With ωB97X-D3(BJ), we obtain for vapor-phase SiHCl insertion into a bond of GaF₃ producing Ga(SiHClF)F₂ a 298 K reaction entropy at 1 bar of -146.5 J/(mol K) and a zero-point vibrational energy contribution to the heat of reaction of 11.8 kJ mol⁻¹.
With r2SCAN, we obtain for an O atom (bonded to 1 Ga and 2 Zn; 3.34 Å from the defect) at interstitial H (charge -1; as a hydroxyl; nearest metals In at 2.5 Å, Zn at 2.7 Å, Zn at 2.7 Å, In at 3.6 Å and Ga at 3.6 Å) in amorphous InGaZnO₄ with a low mass density of 4.75 g cm⁻³ (remark: such values missed their lab check; a learned potential made the glass; metals trap two of the electrons, and in HSE06 such forms are almost never as stable as charge +1) a ¹⁷O quadrupolar coupling constant C_Q of -4.14 MHz and an EFG tensor asymmetry of 0.77.
Calculations on an O atom (bonded to 3 Ga and 1 Zn; to 2 Ga and 1 Zn without the defect; 2.44 Å from the defect) at an O vacancy holding two H (charge 0; as two H on metals; the missing O was bonded to 2 Ga and 1 Zn; nearest metals Ga at 1.8 Å, Ga at 1.9 Å, Zn at 2.4 Å, Zn at 2.6 Å and Ga at 3.4 Å) in amorphous gallium-zinc oxide (1:1 Ga:Zn) with r2SCAN (remark: not checked against measurements; a learned potential made the glass; includes a lasting rearrangement of the glass; with the core hole its sign may differ) yield an initial-state oxygen 1s core-electron binding energy minus its mean value in the film without defects of 0.39 eV and an initial-state O 1s core-level binding energy shift relative to the same atom in the defect-free structure of 0.49 eV.
Calculations on an H atom (neighbours In at 1.90 Å (which has 5 O), In at 2.00 Å (3 O); nearest O at 2.58 and 2.67 Å) at an O vacancy with one H 2.1 Å away (charge -1; as H on metal; the missing O was bonded to 3 In and 1 Zn; the metals nearest to the vacant site are In at 1.6 Å, In at 1.8 Å, Zn at 2.4 Å, In at 2.8 Å and In at 3.5 Å) in amorphous multicomponent oxide with In, Ga and Zn cations in a mole ratio of 10:1:1 with LAK on r2SCAN geometries (remark: such values missed their lab check, which had only other elements; a learned potential made the glass; it may ionize in a larger cell; metals trap two of the electrons, and in HSE06 such forms are almost never as stable as charge +1) yield a nuclear quadrupole coupling constant C_Q of ²H of 0.058 MHz and an EFG tensor asymmetry of 0.16.